| Compound | Symmetry | System | Functional | Remark | Formation enthalpy [eV per atom] |
|---|---|---|---|---|---|
| V4Cr3Ru | Pmmm | - | SevenNet-l3i5 (machine-learned potential) | - | -0.17 |
| RuCuAl2 | Fm-3m | - | r2SCAN | - | -0.48 |
| Ga2Al3As3Sb2 | I-4m2 | - | PET-MAD-S 1.6 (machine-learned potential) | - | -0.38 |
| Sr2Ni3 | P-3m1 | - | HSE06 | doubtful: it includes the strain energy of another functional's geometry | 0.01 |
| NiSbAs | Pmn21 | - | HSE06 | doubtful: it includes the strain energy of another functional's geometry | -0.28 |
| Hf2AsP | R-3m | - | MACE-MPA-0 (machine-learned potential) | - | -1.11 |
| Ru4NiAl2Ge3 | Cm | - | PET-OMat-S (machine-learned potential) | - | -0.40 |
| MoSSe | Pnnm | freestanding sheet, layer number N = 1 | r2SCAN+rVV10 | doubtful: it includes the strain energy of another functional's geometry | -0.83 |
| Pt3CuAl2 | P4/mmm | - | PBEsol | - | -0.76 |
| Cu2W2O7 | P-1 | - | r2SCAN+rVV10 | doubtful: it includes the strain energy of another functional's geometry | -1.77 |
| VNi2Ge | P2_1/m | - | r2SCAN | - | -0.22 |
| La3RhPt2Sn3 | P-62m | - | PET-MAD-S 1.6 (machine-learned potential) | - | -1.12 |
| BiSb3P4S4 | P1 | - | r2SCAN+rVV10 | - | -0.10 |
| BaSr3Rh4Co4Sn8 | I4mm | - | r2SCAN | - | -0.36 |
| Zn2GeSiAs4 | P1 | - | AM05 | doubtful: it includes the strain energy of another functional's geometry | -0.05 |
| CeHg | Pm-3m | - | MACE-MPA-0 (machine-learned potential) | - | -0.28 |
| SnGeSi5C | I-4 | - | PET-MAD-S 1.6 (machine-learned potential) | - | 0.16 |
| PtTeSe4 | P-1 | freestanding sheet, layer number N = 1 | LDA | doubtful: it includes the strain energy of another functional's geometry | -0.03 |
| Ba2Cu3AgO4 | C2/m | - | MACE-MPA-0 (machine-learned potential) | - | -1.38 |
| TaIr5 | Cmmm | - | LDA | - | -0.44 |
| NiPt7Al4 | Pm | - | r2SCAN | - | -0.88 |
| BaSrZrTiO6 | F-43m | - | SevenNet-0+D3(BJ) (machine-learned potential) | - | -3.29 |
| Cu2MoCl6 | R3 | - | MS0 | doubtful: it includes the strain energy of another functional's geometry | -0.70 |
| Sc2Ga3AlN6 | C2/m | - | r2SCAN | - | -1.02 |
| Ba8N4BrClI2 | P2/m | - | SevenNet-0 (machine-learned potential) | - | -1.25 |
| MgSc5Cu6 | Immm | - | PBEsol | - | -0.24 |
| Nb3MoCo8 | P3m1 | - | PET-OMat-S (machine-learned potential) | - | -0.10 |
| Zr8SnSi3Ge4 | Cm | - | PBEsol | - | -0.89 |
| MnCoPt4Ni8 | P-1 | - | MACE-MPA-0 (machine-learned potential) | - | -0.07 |
| CaAuIn | Pnma | - | PET-OMAD-S (machine-learned potential) | - | -0.69 |
| Ti6SiC2N2 | C2/m | - | PET-MAD-S 1.6 (machine-learned potential) | - | -1.13 |
| ScW5 | C2/m | - | HSE06 | - | 0.17 |